compound  space group  system  method  remark  result
gas-phase dissociative electron attachment e⁻ + Si(NMe2)(OMe) → Si(NMe2) + OCH3⁻  -  -  PBE0-D3(BJ)//ωB97X-D3(BJ)  not checked against measurements  thermochemical threshold energy at 0 K 2.95 eV
gas-phase reaction e + TiF2Cl2 → TiF2Cl + Cl⁺ + 2e  -  -  B2GP-PLYP-D3(BJ)//ωB97X-D3(BJ)  not checked against measurements  thermochemical threshold energy at 0 K 16.88 eV
low-density amorphous InGaZnO4 (4.75 g/cm³)  -  In atom (neighbours O at 2.09, 2.13, 2.20, 2.25, 2.30 and 2.44 Å; nearest metal Zn at 2.88 Å; 3.87 Å from the defect) at an O vacancy (charge +1; the missing O was bonded to 1 In and 3 Zn; nearest metals In at 2.1 Å, Zn at 2.1 Å, Zn at 2.4 Å, Zn at 3.0 Å and Zn at 3.1 Å)  LAK on r2SCAN geometries  a learned potential made the glass; it may ionize in a larger cell; this form is never the stable one in HSE06  net s spin on the atom (in its PAW sphere) 0.004 electrons; net p spin on the atom (in its PAW sphere) -0.001 electrons; net d spin on the atom (in its PAW sphere) 0.000 electrons
the gas-phase dissociative ionization e⁻ + InMeEt → InMe⁺ + C2H5 + 2 e⁻  -  -  r2SCAN-D4//ωB97X-D3(BJ)  not checked against measurements  thermochemical threshold energy at 0 K 8.10 eV
α-quartz SiO2  P3221  Ga on Si's site next to N on O's site, charge +1, spin 1/2, about C1 symmetry, nucleus: O with 1 N at 1.33 Å and 1 Si at 1.73 Å, 1.33 Å from the atom with the most spin  r2SCAN on HSE06 geometries  in a test radical the isotropic part was over 25% off the all-electron value  isotropic ¹⁷O hyperfine coupling a -47.2 MHz; axial ¹⁷O hyperfine coupling b (A∥ = a + 2b) -48.8 MHz
subsurface interstitial N under the Al/Ni-terminated NiAl(110) surface  -  1.4 N atoms/nm², most stable site up to 2.15 Å deep  rev-vdW-DF2  -  height of N above the clean surface's top atoms -0.77 Å; distance from N to the nearest Al 1.84 Å; distance from N to the nearest Ni 1.96 Å; Bader charge of N -1.76 e
BiO6Re2  C2/c  r²SCAN geometry, b < c < a setting  HSE06 + Boltzmann transport with a constant relaxation time  the same calculation in r2SCAN missed its lab check on Hall coefficients for a constant mean free path; so anisotropic that a polycrystal's value can lie far from the mean  ordinary weak-field Hall coefficient at 295 K (negative if electron-like) (averaged over directions) -5.76 ×10⁻¹⁰ m³/C
(0001) face of 4H-SiC with a single OH on every outermost silicon  -  reaction OH* + aniline → NHPh* + H2O, 0.98 nm² periodic slab model  optB88-vdW//r2SCAN+rVV10  not checked against measurements; on the hexagonally stacked one of this polytype's two terraces  reaction energy (from the separated reactants to the adsorbed products) 0.61 eV; reaction energy (from the separated reactants to the separated products) 1.18 eV; reaction energy (from the separated reactants to the separated products, with the surface annealed) 1.08 eV; desorption energy of the gaseous product 0.57 eV
OH⁻ attack on a SiHF2-GeH3 cluster representing SiGe with Si–Ge bond rupture in aqueous medium  -  associative attack at 1 molar etchant, with 3 more water molecules included explicitly  PBE0-D3(BJ)/SMD//B3LYP-D4  this method missed its lab check; no saddle was found, so a constrained structure stands in for it  Gibbs energy of the first transition state relative to the separated reactants (Si-O forms and H transfer, 25 °C) 41.9 kJ/mol
the gas-phase dissociation MoCl4Br → MoCl4 + Br  -  -  PBE0-D3(BJ)//ωB97X-D3(BJ)  not checked against measurements  bond dissociation energy at 0 K 1.29 eV
amorphous Ga-Zn-O with Ga:Zn = 1:1  -  O atom (bonded to 2 Ga and 1 Zn at 1.86 to 1.96 Å) (the lower in coupling of 2 such), quenched structure 1, no defects  HSE06 on r2SCAN geometries  such values missed their lab check; a learned potential made the glass  quadrupole coupling C_Q of ¹⁷O 6.25 MHz
bare monoclinic HfO2(001)  -  ordered monolayer of the carboxylic acid C5H10O2 (R-COOH → RCOO* + H*, R = butyl, H* on a surface anion), 2.53 molecules per nm², 2 per cell  rev-vdW-DF2  this kind of calculation missed its lab check; includes a rearrangement of the surface  monolayer thickness (from the uncoated surface's top atom to the molecules', not counting H) 4.2 Å
β-Si3N4(0001) with 6.0 NH2 and 6.0 NH per nm², after adsorbing 4.0 HF per nm²  -  1.50 nm² cell  r2SCAN+rVV10  -  highest occupied level of the slab's upper half (relative to vacuum) -4.99 eV; lowest unoccupied level of the slab's upper half (relative to vacuum) -0.57 eV
gaseous AlH3(AsH3)  -  name: (arsine)trihydridoaluminium  r2SCAN-D4//ωB97X-D3(BJ)  not checked against measurements  vertical ionization energy 9.93 eV; adiabatic ionization energy 8.92 eV; adiabatic electron affinity (the anion is in loosely held pieces) 0.76 eV; anion vertical detachment energy (the anion is in loosely held pieces) 2.86 eV
chlorine segregated at the Rh(111)∥Ti(0001) coincidence interface  -  areal solute density 1/1.00 nm⁻², commensurate 16:13 surface cells, θ = 13.9°, ε(Ti) = 1.6%, 1.6%  DFT (r2SCAN)  this method missed its lab check; an idealized interface, with no sites tried inside the Ti; a lower, rearranged form isn't counted; the conductor would break within itself first  Rice-Wang change in the work of separation per solute atom (negative if embrittling) (solute on the Rh fracture surface) -4.15 eV; change in the work of separation per area (solute on the Rh fracture surface) -0.66 J/m²
dissociation of aqueous [MoO2(H2O)4]²⁺ into [MoO2(OH)(H2O)3]⁺ and H⁺  -  -  ωB97M-V/SMD//B3LYP-D4 with 12 explicit outer waters  this method missed its lab check; the method's mean absolute error on like measurements is 1.6 log units  pKa at 25 °C -3.6; standard Gibbs energy of reaction at 25 °C -20.3 kJ/mol
an isolated pair of neutral In and Hf atoms  -  lowest electronic state found, classical scattering by the repulsive part of the potential, by centre-of-mass energy  scalar-relativistic CCSD(T)  not checked against measurements; less sure, as one determinant describes the pair poorly  momentum-transfer cross section (at 100 eV) 5.46 Å²
F-Si(100) surface (2×1, 1 F on each dimer atom)  -  etch step Cl2(g) → Cl (on a further Si) + Cl (on a further Si), with the surface's Si-Si parted (the first reaction of Cl2 near the Si-Si back bond of (*Si)SiF3; once the site has reacted with 2 F2), lateral cell size: 1.18 nm²  transition-state theory on RPBE//r2SCAN+rVV10  r2SCAN+rVV10 missed its lab check on barriers; a lower path may exist; another bond may react more easily  log10 of the rate of crossing the barrier in s⁻¹ (from the gas at 1 Torr, per free site, 25 °C) -12.8; log10 of the rate of crossing the barrier in s⁻¹ (from the gas at 1 Torr, per free site, 250 °C) -6.2; log10 of the rate of crossing the barrier in s⁻¹ (from the gas at 1 Torr, per free site, 600 °C) -2.6
polar Pca2₁ Hf0.5Zr0.5O2 with cation-site V and anion-site N fractions of 12.5% and 6.25% respectively  -  σ = 0, Hf14Zr14V4O60N4 SQS (one configuration), homogeneous P reversal through Pbcm, O anions traversing the metal planes  DFT (LDA)  not checked against measurements  switching barrier 157.8 meV per formula unit; energy of the reversed state relative to the start, with the dopants left in place 67.5 meV per formula unit; spontaneous polarization (half the charge switched along c) 78.9 μC/cm²
hydrogen transfer from adsorbed BHN(C(CH3)(NCH3))(CH3) to the Ru(10-15) surface leaving adsorbed BN(C(CH3)(NCH3))(CH3)  -  -  RPBE//rev-vdW-DF2  a bond is so stretched that an adsorbate may be little more than its pieces  activation barrier from the adsorbed reactant 0.33 eV
single Al-for-Rh substitution 3.3 Å deep in Si-terminated RhSi(011) (MnP prototype)  -  c > a > b cell setting  RPBE on rescaled rev-vdW-DF2 geometries  the same calculation in rev-vdW-DF2 missed its lab check on pure metals  substitution energy (Al taken from solid Al, Rh returned to solid Rh) 1.43 eV
amorphous In-Ga-O with In:Ga = 1:5  -  O atom (bonded to 3 Ga; 3.87 Å from the defect) at an O vacancy (charge +2; the missing O was bonded to 3 Ga; nearest metals Ga at 2.0 Å, Ga at 2.1 Å, Ga at 2.5 Å, In at 3.0 Å and Ga at 3.3 Å)  DFT (r2SCAN)  not checked against measurements; a learned potential made the glass; without the cell's charged background, about 0.2 eV higher per unit of positive charge; with the core hole its sign may differ  initial-state O 1s binding-energy shift (relative to its element's mean in the defect-free film) 0.76 eV; initial-state O 1s binding-energy shift (relative to the same atom without the defect) 0.01 eV
an isolated pair of neutral Cl and Sn atoms  -  lowest electronic state found  scalar-relativistic r2SCAN  -  highest occupied orbital energy (0.25 Å apart) -2.83 eV; highest occupied orbital energy (0.3 Å apart) -2.63 eV; highest occupied orbital energy (0.35 Å apart) -4.29 eV; highest occupied orbital energy (0.4 Å apart) -1.47 eV; highest occupied orbital energy (0.45 Å apart) -2.05 eV; highest occupied orbital energy (0.5 Å apart) -1.89 eV
In2O3 (Ia-3) with Nb on 3.12% of the In sites (9.5×10²⁰ cm⁻³)  -  periodic array of neutral dopants, site beside 6 O, at the undoped r2SCAN lattice, site symmetry 2, no spin-orbit coupling  LAK on r2SCAN geometries  not checked against measurements; another form is close in energy, and other methods may prefer it  shift on doping of the lowest level into which the valence band edge splits -0.292 eV; spectral weight of the lowest level into which the valence band edge splits 8 %; shift on doping of the second-lowest level into which the valence band edge splits -0.058 eV; spectral weight of the second-lowest level into which the valence band edge splits 81 %